Calculated properties

- Y2VIr3 (R-3m), Ta substituting for V, 1 in 4: HSE density of states within about 0.4 eV of the Fermi energy 0.433 states/eV per atom